First-principles data

With r²SCAN, we obtain for LiNbO<sub>3</sub> in C2/m (remark: doubtful: it includes the strain energy of another functional's geometry) a formation enthalpy of -2.64 eV/atom. Experiment gives LiNbO3 (hexagonal, R3c) a formation enthalpy of -1365.2 kJ/mol (298 K).

Calculations on VCr<sub>2</sub>AlO<sub>6</sub> in R3 with BLYP (remark: not the ground state; doubtful: it includes the strain energy of another functional's geometry) yield a formation enthalpy of -2.56 eV/atom.